First-principles data

Q: What does SCAN give for ordered Sn0.25Si0.75 [R3m] (under uniaxial strain of -1.5% in the [0001] direction)?
A: The cell volume per atom is 23 Å^3/atom.

Q: What does SevenNet-l3i5 (machine-learned potential) give for CaLaAlO4 [I4mm] (lattice parameters set to SrLaAlO4 values)?
A: The softest optical mode frequency at q = 0 (negative if unstable) is 96.82 cm-1.

Task: estimate the PBEsol result for a 2D form of ZrSnS4 (uniaxial strain of +0.8% in the sheet plane, transverse to the shortest primitive vector) (remark: without LO-TO splitting).
Answer: highest phonon wavenumber at q = 0 (without LO–TO splitting) 345 cm-1

Q: What does PBEsol give for a sheet of Ga2SbAsSe3Te3 (remark: doubtful)?
A: The electron affinity (EA) is 5.2 eV.

Q: What does PBE give for In2B2N3As [Cm] (P = 5 GPa)?
A: The cell parameter a is 12.05 Å, the cell parameter along the b axis is 3.300 Å, the c is 5.536 Å, the density is 6.129 g/cm3, the nearest-neighbor distance averaged over all atoms is 1.744 Å and the shortest As nearest-neighbour distance is 2.110 Å.

Q: What does PBEsol give for CuCo2CrO4 [C2/m] ((001) plane strained biaxially by -0.5%)?
A: The longest Cr–X distance (X = first-shell neighbor) is 1.875 Å and the out-of-plane strain normal to (001) is 0.546 %.

Q: What does PBEsol give for TaNbCN [Pmm2] (+2.4% biaxial strain in the (010) plane, other dimensions held)?
A: The softest optical mode frequency at q = 0 (negative if unstable) is 153.3 cm-1.

Q: What does PBE give for GaZn [P4/mmm]?
A: The calculated band-gap energy is 0.0 eV.

Task: estimate the LDA result for Bi2Te3-type In2Te3.
Answer: D(E) averaged from about 0.2 eV below to about 0.2 eV above EF 0.320 states/eV per atom

Q: What does SevenNet-l3i5+D3(BJ) (machine-learned potential) give for Nb2O5 [P2/m]?
A: The energy relative to the I4/mmm phase is -137.7 meV per atom.

Task: estimate the PBE+D3(BJ) result for NbMoS4 [R3m].
Answer: cell volume per atom 18 Å^3/atom

Task: estimate the PBE result for YGa3 [Pm-3m].
Answer: E_form -0.5 eV atom⁻¹

Task: estimate the PBEsol result for HgZn2SeTe2 [P3m1].
Answer: cell volume per atom 28 Å^3/atom

Task: estimate the PBEsol result for KScAg4O4 [I-4m2] (at 10 GPa).
Answer: CBM effective mass 0.26 m0

Q: What does PBEsol give for TiPbCSn [P3m1] (P = 4 GPa) (remark: doubtful)?
A: The c is 16.12 Å and the volume change is -4.699 %.

Task: estimate the r²SCAN result for wurtzite HgTe.
Answer: bulk modulus K 40 GPa
As measured, HgTe (4-coordinated) has a bulk modulus of 42.3 GPa.